Simulation summary

OH-terminated amorphous SiO2 (4.1 OH nm⁻²), O atom (in a molecule with no bond to the surface; bonded to H and P; donating an H bond to O) of intact adsorbed BuPO3H2, surface concentration Γ = 0.69 nm⁻² by HSE06 ΔSCF on r2SCAN+rVV10 geometries (remark: not checked against measurements; one small patch, and a learned potential made the glass; the surface is metastable, as it has a lower form) => core-level O 1s binding-energy shift (relative to O bonded to H and P in gaseous BuPO3H2) -0.65 eV
TiN(001)/a-HfO2/a-SiO2/TiN(001) with 1.7 nm⁻² of excess O, O atom (bonded to 2 Si at 1.59 to 1.64 Å with an angle of 143°; 3.4 Å into the amorphous SiO2 from the electrode's outer plane) in a stack by LAK ΔSCF on r2SCAN geometries (remark: atoms' shifts narrowly missed their lab check; one small model of the interface; the shift's zero is unsure by a few tenths of an eV; includes this model's interface dipole) => core-level O 1s binding-energy shift (relative to the mean line 3 to 5.5 Å from the metal in the amorphous HfO2) 1.22 eV
SiO2 on 4H-SiC(11-20), O atom (bonded to 2 Si at 1.60 Å with an angle of 139°; 4.9 Å into the amorphous SiO2 from the interface) in a stack by PBEsol ΔSCF on HSE06 geometries (remark: atoms' shifts narrowly missed their lab check; one small model of the interface) => core-level O 1s binding-energy shift (relative to the mean line inside the amorphous SiO2) 0.19 eV, initial-state part of the O 1s shift (relative to the mean line inside the amorphous SiO2) 0.14 eV, final-state (screening) part of the O 1s shift (relative to the mean line inside the amorphous SiO2) 0.05 eV
In-Ga-Zn oxide (amorphous, 5:1:6 metal atomic ratio), O atom (neighbours In at 2.09 Å (which has 4 O), In at 2.31 Å (4 O), In at 2.31 Å (6 O), In at 2.43 Å (6 O); 2.53 Å from the defect) at an O vacancy holding one H (charge +1; as H on metal; the missing O was bonded to 2 In and 2 Zn; nearest metals Zn at 1.9 Å, In at 2.0 Å, In at 2.2 Å, Zn at 2.4 Å and Zn at 3.0 Å) by LAK ΔSCF on r2SCAN geometries (remark: not checked against measurements; a learned potential made the glass; without the cell's charged background, about 0.2 eV higher per unit of positive charge) => core-level O 1s binding-energy shift (relative to its element's mean in the defect-free film) 0.16 eV
clean amorphous InGaZnO4, O atom (bonded to Ru) of intact adsorbed RuO4, surface concentration Γ = 0.86 nm⁻² by PBEsol ΔSCF on r2SCAN+rVV10 geometries (remark: not checked against measurements; one small patch, and a learned potential made the glass; less sure, as electrons probably drifted into a level that the hole pulls down) => core-level O 1s binding-energy shift (relative to O bonded to Ru in gaseous RuO4) -2.31 eV
baddeleyite-type hafnium oxide, O_i–Si_Hf complex, charge -2, on the O site with 3 Hf at 2.04 to 2.14 Å, atom: O with 3 Hf at 2.03 to 2.32 Å and 4 O at 2.42 to 2.63 Å, part of the defect by HSE06 ΔSCF on r2SCAN geometries (remark: such values missed their lab check) => core-level O 1s binding-energy shift (relative to the mean over O's sites in the perfect crystal) -1.36 eV
amorphous HfO2 on amorphous InGaZnO4, O atom (bonded to 3 Ga at 1.88 to 2.00 Å; 2.9 Å from the defect's centre; 4.8 Å into the amorphous InGaZnO4 from the interface) at an O vacancy (charge 0; 6.5 Å into the amorphous InGaZnO4 from the interface) in a stack by r2SCAN ΔSCF on HSE06 geometries (remark: atoms' shifts narrowly missed their lab check; one small model of the interface) => core-level O 1s binding-energy shift (relative to the mean line inside the amorphous InGaZnO4 without the defect) 0.70 eV
In-Ga-Zn oxide (amorphous, 10:1:1 metal atomic ratio), O atom (neighbours In at 2.12 Å (which has 5 O), In at 2.14 Å (5 O), In at 2.20 Å (5 O), Zn at 2.32 Å (5 O)), defect-free, melt-quenched sample 1 by r2SCAN ΔSCF (remark: not checked against measurements; a learned potential made the glass) => core-level O 1s binding-energy shift (relative to its element's mean in the defect-free film) 0.23 eV
SiO2 on Si(001), O atom (bonded to 2 Si at 1.64 to 1.66 Å with an angle of 134°; 2.7 Å from the defect's centre; 3.1 Å into the amorphous SiO2 from the interface) at an O vacancy (charge 0; 5.3 Å into the amorphous SiO2 from the interface) in a stack by r2SCAN ΔSCF on HSE06 geometries (remark: atoms' shifts narrowly missed their lab check; one small model of the interface) => core-level O 1s binding-energy shift (relative to the same atom without the defect) -0.33 eV
amorphous In-Ga-Zn oxide (In:Ga:Zn = 1:1:2), O atom (of a hydroxyl; neighbours Zn at 2.13 Å (which has 4 O), In at 2.17 Å (5 O), In at 2.39 Å (5 O); H at 1.018 Å; 1.02 Å from the defect) at interstitial H (charge +1; as a hydroxyl; nearest metals In at 2.5 Å, Zn at 2.5 Å, In at 2.7 Å, In at 2.7 Å and Zn at 2.7 Å) by LAK ΔSCF on r2SCAN geometries (remark: a learned potential made the glass; without the cell's charged background, about 0.2 eV higher per unit of positive charge) => core-level O 1s binding-energy shift (relative to its element's mean in the defect-free film) 1.53 eV
cassiterite (tin dioxide), Bi_Sn, charge -1, atom: O with 2 Sn at 2.00 to 2.01 Å and 1 Bi at 2.27 Å, 2.3 Å from the defect by r2SCAN ΔSCF (remark: such values missed their lab check) => core-level O 1s binding-energy shift (relative to the perfect crystal) -1.02 eV, initial-state part of the O 1s shift (relative to the perfect crystal) -0.85 eV, final-state (screening) part of the O 1s shift (relative to the perfect crystal) -0.17 eV
indium zinc oxide (amorphous, 1 In per 3 Zn), O atom (neighbours Zn at 1.98 Å (which has 3 O), Zn at 1.98 Å (4 O), Zn at 2.00 Å (4 O), In at 2.13 Å (6 O); 3.24 Å from the defect) at interstitial H (charge -1; as H on metal; nearest metals Zn at 1.6 Å, Zn at 1.7 Å, Zn at 2.6 Å, Zn at 2.6 Å and Zn at 2.8 Å) by r2SCAN ΔSCF (remark: not checked against measurements; a learned potential made the glass; usually not the lowest form at this charge; includes a lasting rearrangement of the glass; without the cell's charged background, about 0.2 eV higher per unit of positive charge) => core-level O 1s binding-energy shift (relative to its element's mean in the defect-free film) 0.59 eV